Simulation summary

| crystal | symmetry | functional | remark | formation energy [eV atom⁻¹] |
|---|---|---|---|---|
| Hf5TiSn2 | I4/mmm | LDA | - | -0.3 |
| SSe2 | P4_12_12 | SCAN | doubtful: it includes the strain energy of another functional's geometry | 0.3 |
| AgAlSeS | I2_12_12_1 | r²SCAN | - | -0.8 |
| WVSiGe | Pmm2 | r²SCAN | - | 0.0 |
| LaPtBN | P4/nmm | MACE-MPA-0 (machine-learned potential) | - | -1.2 |
| MnFe2Pt | I4/mmm | PBEsol | not the ground state | 0.0 |
| Nb3Mo3N4 | P4mm | PET-OMat-S (machine-learned potential) | - | -0.7 |
| KNa2Au3SbP | R3m | PET-OMAD-S (machine-learned potential) | - | -0.4 |
| LaPtZn | P6_3/mmc | r²SCAN | - | -1.0 |
| ordered Sn0.5Ge0.5 | Cm | HSE06 | - | 0.3 |
| KBeSb | P63/mmc | r²SCAN+SOC | doubtful: it includes the strain energy of another functional's geometry | -0.4 |
| CaMg2Se3 | Immm | LDA | doubtful: it includes the strain energy of another functional's geometry | -1.5 |
| Al3GaN3P | Cm | PBEsol | - | -0.8 |
| ordered K0.5Rb0.5GaTe2 | I422 | HSE06 | - | -0.8 |
| NbTi5C3N3 | P4mm | PBEsol | - | -1.4 |
| TaAu | P4/mmm | PET-OMAD-S (machine-learned potential) | - | -0.1 |